r2SCAN on HSE06 geometries run on zinc-blende SiGe, Si self-interstitial (Siᵢ), an ordered alloy, charge -1, spin 1/2, about C1 symmetry, nucleus: Si with 4 Ge at 2.38 to 2.40 Å, 5.17 Å from the atom with the most spin, the higher in isotropic coupling's size of 2 such (remark: the state is in doubt; probably depends on the cell's size) finished: Voronoi spin population of the atom = 0.013 electrons
hybrid DFT (HSE06) run on HfSiO₄ (hafnium silicate) [I4₁/amd], H at an interstitial site neighboring H at an interstitial site (Hᵢ–Hᵢ), charge -1, spin 1/2, about C2 symmetry, nucleus: Si with 4 O at 1.63 to 1.64 Å, 2.22 Å from the atom with the most spin, mean of 2 alike (remark: this charge is never the stable one) finished: Voronoi spin population of the atom = 0.005 electrons, atomic s spin population ρs (PAW sphere) = -0.001 electrons, l = 1 component of the spin population in the atom's PAW sphere = -0.001 electrons, atomic d spin population ρd (PAW sphere) = 0.002 electrons
PBEsol on HSE06 geometries run on beta-Si3N4 [P63/m], interstitial Ta, charge +1, spin 1, about S6 symmetry, nucleus: Si with 4 N at 1.72 to 1.76 Å, 3.48 Å from the atom with the most spin, mean of 6 alike finished: Voronoi spin population of the atom = 0.007 electrons
hybrid DFT (HSE06) run on diamond cubic silicon, Zn at a substitutional site neighboring O at an interstitial site (Zn_Si–Oᵢ), charge -1, spin 1/2, about Cs symmetry, nucleus: Si with 3 Si at 2.33 to 2.36 Å and 1 Zn at 2.36 Å, 3.46 Å from the atom with the most spin finished: Voronoi spin population of the atom = 0.148 electrons, atomic s spin population ρs (PAW sphere) = 0.015 electrons, l = 1 component of the spin population in the atom's PAW sphere = 0.054 electrons, atomic d spin population ρd (PAW sphere) = 0.003 electrons
DD-PBE0 on HSE06 geometries run on alpha-alumina [R-3c], Al-site Zn (Zn_Al), charge +1, spin 1, about C3 symmetry, nucleus: Al with 6 O at 1.84 to 1.98 Å, 1.9 Å from the atom with the most spin, mean of 3 alike finished: Voronoi spin population of the atom = -0.003 electrons
hybrid DFT (HSE06) run on 4H-SiC [P63mc], Mn on Si's site, 4H polytype, charge -1, spin 2, on the quasi-cubic site of Si, about Cs symmetry, nucleus: Si with 4 C at 1.83 to 1.90 Å, 3.09 Å from the atom with the most spin, mean of 2 alike, the lower in isotropic coupling's size of 2 such finished: Voronoi spin population of the atom = 0.019 electrons, atomic s spin population ρs (PAW sphere) = 0.003 electrons, l = 1 component of the spin population in the atom's PAW sphere = 0.003 electrons, atomic d spin population ρd (PAW sphere) = 0.004 electrons
r2SCAN on HSE06 geometries run on monoclinic HfO2 [P21/c], Al on Hf's site, charge 0, spin 1/2, about C1 symmetry, nucleus: Hf with 7 O at 2.03 to 2.29 Å, 2.29 Å from the atom with the most spin (remark: a lower, rearranged state exists) finished: Voronoi spin population of the atom = -0.011 electrons
DD-PBE0 on HSE06 geometries run on alpha-quartz SiO2 [P3221], Hf on Si's site next to a vacancy of O, charge -1, spin 1/2, about C1 symmetry, nucleus: Si with 3 O at 1.68 Å and 1 Hf at 2.62 Å, 2.62 Å from the atom with the most spin (remark: a lower, rearranged state exists) finished: Voronoi spin population of the atom = 0.161 electrons
r2SCAN on HSE06 geometries run on diamond (carbon), Mg at a substitutional site (Mg_C), charge -1, spin 1/2, about C3v symmetry, nucleus: C with 3 C at 1.48 to 1.49 Å and 1 Mg at 1.83 Å, 3.03 Å from the atom with the most spin, mean of 3 alike finished: Voronoi spin population of the atom = 0.045 electrons
PBEsol on HSE06 geometries run on bixbyite indium oxide [Ia-3], In-site Si neighboring the O self-interstitial (Si_In–Oᵢ), charge 0, spin 1/2, on the In site with 6 O at a mean 2.19 Å, about C1 symmetry, nucleus: Si with 4 O at 1.62 to 1.68 Å, part of the defect, 3.49 Å from the atom with the most spin (remark: this charge is never the stable one) finished: Voronoi spin population of the atom = 0.009 electrons
DD-PBE0 on HSE06 geometries run on diamond-cubic Ge [Fd-3m], vacancy of Ge, at the measured lattice, charge -3, spin 1/2, about C1 symmetry, nucleus: Ge with 4 Ge at 2.46 to 2.51 Å, 5.68 Å from the atom with the most spin (remark: probably depends on the cell's size; sensitive to the k-mesh) finished: Voronoi spin population of the atom = 0.017 electrons
r2SCAN on HSE06 geometries run on InGaZnO₄ (IGZO) [P2/m], In-site Sn neighboring a Ga vacancy (Sn_In–V_Ga), Ga and Zn ordered in rows, charge -1, spin 1/2, on the In site with 6 O at a mean 2.19 Å, about C1 symmetry, nucleus: Zn with 4 O at 1.95 to 2.01 Å, 1.98 Å from the atom with the most spin finished: Voronoi spin population of the atom = 0.017 electrons
DD-PBE0 on HSE06 geometries run on monoclinic ZrO2 [P21/c], Si on Zr's site, charge -1, spin 1/2, about C1 symmetry, nucleus: Si with 3 O at 1.66 to 1.69 Å, part of the defect and with the most spin finished: Voronoi spin population of the atom = 0.606 electrons
r2SCAN on HSE06 geometries run on hexagonal gallium nitride, N-site F (F_N), charge +1, spin 1/2, about Cs symmetry, nucleus: F with 3 Ga at 2.05 to 2.07 Å, part of the defect, 2.67 Å from the atom with the most spin (remark: this charge is never the stable one) finished: Voronoi spin population of the atom = 0.128 electrons
hybrid DFT (HSE06) run on HfZrO₄ (HZO) [Pc], Hf-site Cu (Cu_Hf), polar orthorhombic phase, Hf and Zr in alternate (001) planes, charge +1, spin 2, about C1 symmetry, nucleus: Hf with 7 O at 2.09 to 2.21 Å, 3.82 Å from the atom with the most spin (remark: this charge is never the stable one; a lower, rearranged state exists) finished: Voronoi spin population of the atom = -0.013 electrons, atomic s spin population ρs (PAW sphere) = -0.001 electrons, l = 1 component of the spin population in the atom's PAW sphere = -0.001 electrons, atomic d spin population ρd (PAW sphere) = -0.013 electrons
DD-PBE0 on HSE06 geometries run on rutile SnO2 [P42/mnm], vacancy of O, charge +1, spin 1/2, about C2v symmetry, nucleus: Sn with 5 O at 2.01 to 2.06 Å, with the most spin, mean of 2 alike finished: Voronoi spin population of the atom = 0.171 electrons